{"compound": "amorphous InGaZnO4 (cooled at 3 K/ps)", "system": "Ga atom (bonded to 4 O; 2.83 Å from the defect) at interstitial H (charge -1; as H on metal; nearest metals In at 1.8 Å, Ga at 2.1 Å, Ga at 2.6 Å, Ga at 2.8 Å and Ga at 2.8 Å)", "method": "r²SCAN", "remark": "such values missed their lab check; a learned potential made the glass; usually not the lowest form at this charge; includes a lasting rearrangement of the glass; the sign means little, as η is near 1", "⁷¹Ga quadrupolar coupling constant C_Q [MHz]": -10.1, "quadrupole asymmetry parameter η": 0.91}